Calculated properties

Within HSE, monoclinic KTlPdCl₃Br [Pm, no. 6] is found to have a density of 3.914 g/cm³, a ⟨dNN⟩ of 2.619 Å, a lattice parameter along the a axis of 7.226 Å, a lattice constant b of 4.275 Å, a c of 7.370 Å and a cell angle beta (conventional cell) of 92.41 deg.
BaNi3O4 [Cmmm] was studied in GGA-PBEsol, where its wavenumber of the lowest-lying optical phonon at the Brillouin zone centre (negative if imaginary) equals -48.93 cm-1.